DFT results

When a crystalline Ti₃ZrC₄ gate electrode on a-Al₂O₃, interfacial oxygen 7 nm⁻² is calculated with r²SCAN with HSE06 band edges (remark: a learned potential made the glass; doubtful), the p-type barrier height is 4.203 eV.
When the Fm3̄m HgF₂(100)/Pa3̄ PtAs₂(100) interface is calculated with r²SCAN+rVV10, the work per unit area to separate the interface into two free surfaces is 1.75 J/m^2, the minimum interfacial distance is 1.79 Å and the dipole-induced potential shift at the interface is 1.91 eV.
When Ni on Al2O3 is measured, the work of adhesion is 0.518 J/m² (polycrystal, solid metal, sintered at 1400 C in Ar). When Ni(001) on Al2O3(11−20) (corundum structure) is calculated with r²SCAN+rVV10 (remark: this method failed a lab check: a work of adhesion's change between two substrates), the reversible work per unit area to separate the interface into two free surfaces is 1.77 J/m^2, the min(W_sep, 2γ_metal) is 1.77 J/m^2 and the wetting angle is 113 °.
We ran r²SCAN+rVV10 on R-3m Bi(01-12) on Pa-3 MgSe2(100) (remark: this method failed a lab check: work of separation) and found that its work per unit area to separate the interface into two free surfaces is 0.47 J/m^2.
When the MnCl₂ bilayer is calculated with r²SCAN+rVV10, the energy per unit area required to separate the layers is 0.19 J/m^2, the interlayer shear stiffness is 10.6 GPa/nm and the vertical gap between the layers' outermost atomic centres is 3.059 Å.
We ran r²SCAN+rVV10 on the Pnma SnS(100)/I4/m Ga₂Te₅(100) interface and found that its work per unit area to separate the interface into two free surfaces is 0.22 J/m^2, its minimum interfacial distance is 3.52 Å and its dipole-induced potential shift at the interface is -0.01 eV.
We ran r²SCAN+rVV10 on the GaN(101̄0) (wurtzite type)–Ag(111) interface (remark: this method failed its lab check) and found that its reversible work per unit area to separate the interface into two free surfaces is 1.46 J/m^2, its min(W_sep, 2γ_metal) is 1.46 J/m^2 and its wetting angle is 80 °.
We ran r²SCAN+rVV10 on I41/amd ZrSiO4(110) on Fm-3m TiN(100) (remark: an idealized interface; this method failed its lab check) and found that its clamped-ion inverse interface capacitance is -2.1 m²/F and its ΔEOT in the optical (ion-clamped) limit is -0.7 Å.
We ran r²SCAN+rVV10 on the Cmc2₁ BaMgF₄(010)/I4̄2d CuAlTe₂(110) interface and found that its work per unit area to separate the interface into two free surfaces is 0.63 J/m^2, its minimum interfacial distance is 1.82 Å and its dipole-induced potential shift at the interface is -1.48 eV.
We ran r2SCAN on C in place of Si at the interface of NiSi2(111) on Si(111), type A (1.95×10¹⁴ per cm²) (remark: another sort of site lies lower; a lone dopant may differ; an idealized interface; this method failed its lab check) and found that its energy of segregation from the silicon interior to the interface is -0.12 eV, its ΔE_seg (NiSi₂ bulk → interface) is -2.28 eV, its partition energy ΔE_part (NiSi₂ − Si) is 2.17 eV and its ΔSBH for electrons (doped − undoped) is 0.08 eV.
We ran r²SCAN+rVV10 on the F4̄3m SiGe(110)/Fd3̄m ZnAl₂S₄(110) interface and found that its work per unit area to separate the interface into two free surfaces is 0.86 J/m^2, its minimum interfacial distance is 2.15 Å and its dipole-induced potential shift at the interface is -0.60 eV.
We ran r²SCAN+rVV10 with HSE06 band edges on the P6₃/mmc Al₅C₃N(0001)/P4̄m2 InGaAs₂(112) [zincblende (110)] interface and found that its valence band offset Ev(Al₅C₃N) − Ev(InGaAs₂) is -0.28 eV and its conduction band offset Ec(Al₅C₃N) − Ec(InGaAs₂) is 1.46 eV.
When a Ge/Zn₀.₉₃₇₅Cd₀.₀₆₂₅Se heterostructure, pseudomorphic on Ge(110) is calculated with HSE06 + spin-orbit coupling, the valence band offset Ev(Ge) − Ev(Zn₀.₉₃₇₅Cd₀.₀₆₂₅Se) is 1.504 eV, the theoretical bandgap of Ge is 0.716 eV and the theoretical bandgap of Zn₀.₉₃₇₅Cd₀.₀₆₂₅Se is 2.235 eV.
When SnS on CdPSe3 is calculated with HSE06 with r²SCAN's spin-orbit shift, the theoretical bandgap of CdPSe₃ is 2.368 eV and the theoretical bandgap of SnS is 2.126 eV.
We ran r²SCAN+rVV10 with HSE06 band edges on P-4m2 AlGaAs2(112) [zincblende (110)] on I-42d AgInS2(110), fit 2 (remark: not checked against measurements) and found that its valence band offset Ev(AlGaAs₂) − Ev(AgInS₂) is 0.69 eV and its conduction band offset Ec(AlGaAs₂) − Ec(AgInS₂) is 0.99 eV.
We ran r2SCAN on AuSn on InGaAs2(001) and found that its interfacial energy is 0.61 J/m^2.
When the P6₃/mmc MoTe₂(0001)/R3̄ In₆WO₁₂(0001) interface is calculated with r²SCAN+rVV10 with HSE06 band edges, the valence band offset Ev(MoTe₂) − Ev(In₆WO₁₂) is 2.38 eV and the conduction band offset Ec(MoTe₂) − Ec(In₆WO₁₂) is -0.14 eV.
When the 2D heterostructure Mo₀.₅W₀.₅S₂/HfSSe is calculated with r²SCAN+rVV10, the interlayer binding energy per unit area is 15.92 meV/Å², the d_int is 3.398 Å and the interface dipole (ID) is -0.022 eV.
When K(110) on Hf-ended SrHfO3(101) (orthorhombic perovskite structure) is calculated with r²SCAN+rVV10 (remark: this method failed a lab check: a work of adhesion's change between two substrates), the reversible work per unit area to separate the interface into two free surfaces is 0.69 J/m^2, the min(W_sep, 2γ_metal) is 0.26 J/m^2 and the wetting angle is 0 °.
We ran r²SCAN with HSE06 band edges on Ru₂Si in contact with SiGe(110) and found that its n-type barrier height is 0.86 eV and its p-type barrier height is 0.18 eV.
We ran r²SCAN+rVV10 with HSE06 band edges on the CaO(001) (rock salt type)–Al₃Sc(111) interface and found that its n-type barrier height is 1.84 eV.
When the P6₃/mmc Co(0001)/Pnma SrCO₃(100) interface is calculated with r²SCAN+rVV10, the minimum interfacial distance is 2.12 Å and the dipole-induced potential shift at the interface is 1.43 eV.
We ran r²SCAN+rVV10 with HSE06 band edges on the R3̄m SnSb₂Te₄(0001)/Pbam Bi₂Al₄O₉(010) interface and found that its valence band offset Ev(SnSb₂Te₄) − Ev(Bi₂Al₄O₉) is 1.76 eV and its conduction band offset Ec(SnSb₂Te₄) − Ec(Bi₂Al₄O₉) is -1.88 eV.
We ran r2SCAN on a largely disordered Ta₃Ba gate electrode on a-ZrO₂, interfacial oxygen 7 nm⁻² (remark: a learned potential made the glass; this method failed its lab check) and found that its EWF is 3.339 eV.